HSE06 predicts that a fluorine–aluminum defect pair (FO–AlSi) in alpha-quartz silicon dioxide (charge -1, spin 1/2, about C1 symmetry, nucleus: O with 1 Si at 1.58 Å and 1 Al at 1.73 Å, 3.31 Å from the atom with the most spin) (remark: this charge is never the stable one) has a smallest-magnitude principal value of the ¹⁷O hyperfine tensor of -39.8 MHz, an intermediate-magnitude principal value of the ¹⁷O hyperfine tensor of -39.9 MHz, an oxygen-17 hyperfine interaction tensor eigenvalue farthest from zero of -48.3 MHz and a core contribution to the ¹⁷O Fermi contact term of 1.28 MHz.
HSE06 gives a carbon–carbon defect pair (CO–CO) in monoclinic hafnium dioxide (charge +1, spin 1/2, on the O site with 3 Hf at a mean 2.08 Å and the O site with 3 Hf at a mean 2.08 Å, about C1 symmetry, nucleus: O with 4 Hf at 2.13 to 2.30 Å, 2.73 Å from the atom with the most spin) a smallest-magnitude principal value of the ¹⁷O hyperfine tensor of -4.60 MHz, an intermediate-magnitude principal value of the ¹⁷O hyperfine tensor of -4.62 MHz, an oxygen-17 hyperfine interaction tensor eigenvalue farthest from zero of -11.0 MHz and a core contribution to the ¹⁷O Fermi contact term of 1.42 MHz.